We ran r2SCAN with spin–orbit coupling on TiHf2S6 (space group C2/m) (remark: The undoped crystal's own electrons and holes change the coefficient by 10 μV/K or more up to 10¹⁸ per cm³ at 600 K and up to 10¹⁹ at 900 K, and the second set's often at heavier doping and lower temperature too. Those values hang on the gap, and on giving electrons and holes the same relaxation time. r2SCAN usually makes a gap too narrow. HSE06 gives these bands a gap of 1.28 eV) and found that its intrinsic carrier concentration at 300 K is 1.2e+14 cm⁻³.

We ran r2SCAN with spin–orbit coupling on orpiment (arsenic(III) sulfide) and found that its intrinsic carrier concentration at 900 K is 8.4e+14 cm⁻³.